When Ba2P in P63/mmc, No. 194 is calculated with r2SCAN+rVV10, the shear modulus G is 5 GPa and the Young's modulus E is 13 GPa.
We ran DFT (r2SCAN) on the (0001) surface of Sc3Pb2N2 in P-3m1, No. 164 and found that its electron work function is 4.74 eV.
When the (001) surface of Y4Pt9Al24 in C2/m is calculated with DFT (r2SCAN), the surface formation energy is 1.40 J/m2.
We ran DFT (PBEsol) on CsSc3HfGeN3 in Cmcm, No. 63 and found that its shear modulus G is 34 GPa and its Young's modulus E is 79 GPa.